First-principles data

rev-vdW-DF2 run on Ru(cyclo[CCHCHCHCHCH])(chd) adsorbed on Ru(0001) precovered with 3.8 CO per nm², 1.59 nm² cell, chd: 1,3-cyclohexadiene (remark: this method missed its lab check on clean surfaces) finished: formation energy (against Ru(s), CH4(g) and H2(g)) = 9.98 eV, change in adsorption energy from the clean surface (positive if weaker) = -0.16 eV